First-principles data

## ZnSnSb2 (I-42d), (110) surface, 6.6 Å film
DFT (LDA) results
average nearest-neighbour interatomic distance: 2.647 angstrom
height difference between the highest and lowest nuclei in the film: 4.921 angstrom
shortest interatomic distance d_min: 2.590 angstrom